Calculated properties

crystal, system, functional, remark, result
gas-phase reaction GaH2Br → GaH + HBr, -, r2SCAN-D4//PBE0-D3(BJ), not checked against measurements, 298 K reaction enthalpy 210.0 kJ mol⁻¹
"AlMe2Cl adsorbed on Ru(0001), with a quarter layer of O in hcp hollows (2×2)", "adsorbed without dissociation, 0.99/nm²", rev-vdW-DF2, -, closest bonding distance of adsorbate Cl to surface Ru 2.45 Å